## MnGaGe in P4/nmm, tetragonal, +3.6% biaxial strain in the (001) plane, other dimensions held
CHGNet 0.3.0 (machine-learned potential) results
remark: doubtful: it relaxed to a cell whose proportions differ from the given one's by over 8%
ΔE vs. the undeformed cell: 17.36 meV atom⁻¹
average in-plane stress (tensile positive): 4.533 GPa

## titanite-type CaGe2O5 in C2/c, at 8 GPa
MVS results
hole effective mass (harmonic mean over directions): 2.613 m_0